DFT results

Ga on a H-terminated diamond(111) substrate / r2SCAN with HSE06 band edges (remark: this method failed its lab check) / electron barrier height: 4.82 eV / hole barrier height: 0.47 eV
VRh3 on an AlGaAs2(110) substrate / r2SCAN with HSE06 band edges (remark: this method failed its lab check) / electron barrier height: 0.78 eV / hole barrier height: 0.96 eV
LaSi on a Si(001) substrate / r2SCAN with HSE06 band edges (remark: this method failed its lab check) / electron barrier height: 0.22 eV / hole barrier height: 0.90 eV
I4/mmm MoSi2(001) on 4H SiC(10-10) / r2SCAN+rVV10 with HSE06 band edges (remark: this method failed a lab check: a barrier's change between two metals on one substrate) / electron barrier height: 1.44 eV / hole barrier height: 1.70 eV